Simulation summary

Compound & Case & Functional & Remark & +3/+2 transition level above the VBM of bixbyite In$_2$O$_3$ [eV] & +2/+1 transition level above the VBM of bixbyite In$_2$O$_3$ [eV] \\
\hline
O vacancy–N complex near the amorphous Al$_2$O$_3$/bixbyite In$_2$O$_3$(001) interface & 1.9 Å deep in a-Al$_2$O$_3$, measured from interface 1 & HISS & one site in one model; the same calculation in HSE06 missed its lab check & 1.53 & 2.34 \\